Calculated properties

## Ga2AsP in Cm
HSE12 results
remark: doubtful: it includes the strain energy of another functional's geometry
energy of mixing ΔE_mix (reference states: GaAs and GaP, both in space group P63mc): 8.117 meV/atom